According to HSE06 hybrid DFT, monoclinic Na4SnGe2S6 (space group C2) has a computed least direct gap of 2.79 eV, a computed band gap with spin-orbit coupling of 2.62 eV and a computed least direct gap with spin-orbit coupling of 2.76 eV. In the lab, Na4SnGe2S6 (monoclinic) shows a band gap of 2.06 eV.

At the r2SCAN meta-GGA level, HfTi5Ru6 (space group Immm) shows a reflectance (450 nm) of 61 %, a reflectance (550 nm) of 58 %, a reflectance (633 nm) of 59 % and a reflectance (650 nm) of 58 %.